First-principles data

According to r2SCAN+rVV10, the reaction Si3H8(g) → Si2H5* + SiH3* (dissociative adsorption) at neighbouring atoms of two dimers in one row (bare Si and bare Si) on H/Si(001)-(2×1), H-covered everywhere but the reaction site (surface supercell of 2.36 nm²) (remark: this method missed its lab check on barriers) has a surface reaction barrier from the adsorbed reactant, E_act of 0.28 eV, an E_TS − E(separated reactants) of -0.22 eV, a reverse activation energy of 2.61 eV and an energetic span of the reaction path (largest rise from any state to a later one) of 0.28 eV.

At the rev-vdW-DF2//r2SCAN+rVV10 level, the reaction O-H* + MoOCl4 → O-MoOCl3* + HCl on (101)-oriented α-cristobalite SiO2 with single ≡Si–OH groups at a surface concentration of 4.9 nm⁻² (supercell area of 1.63 nm²) (remark: r2SCAN+rVV10 missed its lab check on barriers; a lower path may exist) shows an E_TS − E_IS, with the adsorbed state as initial state (IS) of 0.74 eV and an energy of the transition state with respect to the separated reactants of -0.02 eV.